Calculations on AlPdLi2 (No. 216) (single-crystalline, (111) top surface, in-plane current with I ⟂ [10-1], specularity parameter p = 0 at all surfaces) with r2SCAN + a Boltzmann size-effect model (remark: not checked against measurements; its bulk resistivity comes from a calculation that missed its lab check) yield a line resistivity at 295 K (5 nm CD, aspect ratio 1) of 22.9 μΩ·cm, a line resistivity at 295 K (10 nm CD, aspect ratio 1) of 15.1 μΩ·cm and a line resistivity at 295 K (20 nm CD, aspect ratio 1) of 11.1 μΩ·cm.
Calculations on Ni2CaGe2 (No. 139) (single-crystalline, (110) top surface, in-plane current with I ⟂ [1-10], specularity parameter p = 0 at all surfaces) with r2SCAN + a Boltzmann size-effect model (remark: not checked against measurements; its bulk resistivity comes from a calculation that missed its lab check) yield a line resistivity at 295 K (5 nm CD, aspect ratio 1) of 30.8 μΩ·cm, a line resistivity at 295 K (10 nm CD, aspect ratio 1) of 23.8 μΩ·cm and a line resistivity at 295 K (20 nm CD, aspect ratio 1) of 20.0 μΩ·cm.